Calculated properties

1. splitting of a free ReO3(NH2) molecule into neutral ReO2(NH2) and O fragments: B2GP-PLYP-D3(BJ)//ωB97X-D3(BJ) (remark: not checked against measurements) bond dissociation energy at 0 K 6.02 eV
2. gas-phase dissociation SiMe2Br2 → SiMeBr2 + CH3: ωB97M-V//ωB97X-D3(BJ) (remark: not checked against measurements) bond dissociation energy at 0 K 3.97 eV
3. removal of CO from gaseous W(CO)(NO) to leave W(NO): CCSD(T)//ωB97X-D3(BJ) (remark: not checked against measurements; some of this molecule's thresholds have a large triples correction; spin-contaminated; a ground state's spin is unsure) bond dissociation energy at 0 K 1.65 eV
4. the gas-phase dissociation HNCO → NCO + H, parent molecule: isocyanic acid: CCSD(T)//ωB97X-D3(BJ) (remark: not checked against measurements) bond dissociation energy at 0 K 4.72 eV
5. the gas-phase dissociation Ta(NtBu)(NEt2)2 → Ta(NtBu)(NEt2) + NEt2: ωB97M-V//ωB97X-D3(BJ) (remark: not checked against measurements) bond dissociation energy at 0 K 3.96 eV
6. the gas-phase dissociation YHCl2 → YHCl + Cl: CCSD(T)//ωB97X-D3(BJ) (remark: not checked against measurements) bond dissociation energy at 0 K 5.39 eV
7. the gas-phase dissociation Si(nPr) → Si + nPr: CCSD(T)//ωB97X-D3(BJ) (remark: not checked against measurements) bond dissociation energy at 0 K 2.81 eV
8. removal of CO from gaseous Ru(CO)(PH3) to leave Ru(PH3): r2SCAN-D4//ωB97X-D3(BJ) (remark: not checked against measurements; a ground state's spin is unsure; a species has a lower, rearranged form) bond dissociation energy at 0 K 2.67 eV